{"compound": "HfSiC2", "space_group": "P3m1", "system": "(11-20) surface, 6.7 Å film", "method": "LDA", "average distance from each atom to its closest neighbor [angstrom]": 1.893, "distance between the top and bottom atomic planes of the slab [angstrom]": 5.306, "shortest interatomic distance d_min [angstrom]": 1.782}
{"compound": "YKC4(0 1 0)", "space_group": "C2/m, monoclinic", "system": "thickness t = 3.9 Å", "method": "GGA-PBE", "average distance from each atom to its closest neighbor [angstrom]": 1.740, "distance between the top and bottom atomic planes of the slab [angstrom]": 2.137, "shortest interatomic distance d_min [angstrom]": 1.262}
{"compound": "Sn2ZrHfS8", "space_group": "Pm, monoclinic", "system": "sheet, 1 layer thick", "method": "r²SCAN+D3(BJ)", "average distance from each atom to its closest neighbor [angstrom]": 2.537, "out-of-plane distance between the outermost atoms [angstrom]": 3.060, "lattice parameter along the a axis [angstrom]": 3.650, "lattice constant b [angstrom]": 12.71}
{"compound": "Ga3InAl2Sb6(10-10)", "space_group": "P31m, trigonal", "system": "thickness t = 13.1 Å", "method": "GGA-PBEsol", "average distance from each atom to its closest neighbor [angstrom]": 2.651, "distance between the top and bottom atomic planes of the slab [angstrom]": 11.78, "shortest interatomic distance d_min [angstrom]": 2.607}
{"compound": "TaNbC2", "space_group": "R-3m", "system": "(11-20) surface, 7.9 Å film", "method": "GGA-PBEsol", "average distance from each atom to its closest neighbor [angstrom]": 2.140, "distance between the top and bottom atomic planes of the slab [angstrom]": 6.294, "shortest interatomic distance d_min [angstrom]": 2.069}
{"compound": "rocksalt SrO(0 0 1)", "space_group": "Fm-3m, cubic", "system": "thickness t = 10.3 Å", "method": "GGA-PBEsol", "average distance from each atom to its closest neighbor [angstrom]": 2.484, "distance between the top and bottom atomic planes of the slab [angstrom]": 7.640, "shortest interatomic distance d_min [angstrom]": 2.471}
{"compound": "Si3GeC2O4", "space_group": "C2, monoclinic", "system": "sheet, 1 layer thick", "method": "r²SCAN+D3(BJ)", "average distance from each atom to its closest neighbor [angstrom]": 1.718, "out-of-plane distance between the outermost atoms [angstrom]": 3.896, "lattice parameter along the a axis [angstrom]": 5.925, "lattice constant b [angstrom]": 5.964}
{"compound": "SnGe2Se3(0 1 0)", "space_group": "Cm, monoclinic", "system": "thickness t = 6.0 Å", "method": "GGA-PBEsol", "average distance from each atom to its closest neighbor [angstrom]": 2.528, "distance between the top and bottom atomic planes of the slab [angstrom]": 4.223, "shortest interatomic distance d_min [angstrom]": 2.345}